Cu2NiPd (R-3m, no. 166) / HISS / calculated band gap: 0.00 eV
LaRuIn4, (001) film, about 15 Å thick (on the ordered crystal's own axes), with Al for the outermost In / HSE06 / calculated band gap: 0.00 eV
In3Ag2Au3 (P63/mcm, no. 193) / PBEsol / calculated band gap: 0.00 eV
Sn2AuNi2 (P3m1, no. 156), (11-20) face, 8.5-Å-thick slab / HSE06 / calculated band gap: 0.00 eV
Zn6HfSc2 (P6/mmm, no. 191), (10-10) face, 19.3-Å-thick slab / HSE06 / calculated band gap: 0.00 eV
alpha-UNa2O4 / PBEsol / calculated band gap: 1.90 eV
InPt2Gd (P63/mmc, no. 194) / HSE06 / calculated band gap: 0.00 eV
NbMg2N3 (C2/c, no. 15) / r2SCAN / calculated band gap: 1.65 eV